PET-OMAD-S (machine-learned potential) gives tetragonal tungsten trioxide (P4/ncc) ((100) in-plane biaxial strain of +3%) an E(ε) − E(0) of 13.35 meV/atom and an average of the two in-plane principal stresses (tension taken as positive) of 4.879 GPa.
DFT (LDA) gives CdZn4Te5 (I-4m2) (+1.5% biaxial strain in the (001) plane, other dimensions held) an E(ε) − E(0) of 4.532 meV/atom and an average of the two in-plane principal stresses (tension taken as positive) of 1.617 GPa.